Calculated properties

Si-I, H_i–Sn_Si, charge 0, spin 1/2, about C3v symmetry, nucleus: Si with 4 Si at 2.35 to 2.36 Å, 6.02 Å from the atom with the most spin, mean of 3 alike by PBEsol on HSE06 geometries (remark: this charge is never the stable one; sensitive to the k-mesh; rough, as it's sensitive to the k-mesh; the isotropic part lacks core polarization) => isotropic ²⁹Si hyperfine parameter A_iso -4.64 MHz, axial spin-dipolar term b of the ²⁹Si A-tensor (A∥ = a_iso + 2b) -1.39 MHz